DFT results

Ca2GeTeO7 (Imma), carriers: both | HSE06 with spin-orbit coupling where it matters, averaged at 300 K, over all directions | avg. mh* at the HSE06 level 1.87 mₑ
CoMgB4 (Cmmm) | r2SCAN | elastic shear modulus 164 GPa | Young modulus 391 GPa
Cr3Si4 (I4/mmm), (112) surface, no spin | r2SCAN | surface energy γ 2.24 J/m^2
Ba4Mn3O10 (Cmce), temperature: 300 | r2SCAN+U (remark: without scattering by spins) | largest principal value of the r2SCAN+U BTE lattice thermal conductivity tensor at 300 K 4.13 W m-1 K-1 | average lattice thermal conductivity of the isotopically pure crystal at 300 K (BTE, r2SCAN+U) 3.16 W m-1 K-1 | a-axis lattice thermal conductivity κ_lat at 300 K (r2SCAN+U, phonon BTE) 4.13 W m-1 K-1 | lattice thermal conductivity along the b axis at 300 K (BTE, r2SCAN+U) 2.36 W m-1 K-1 | c-axis lattice thermal conductivity at 300 K from the Boltzmann transport equation with r2SCAN+U 2.96 W m-1 K-1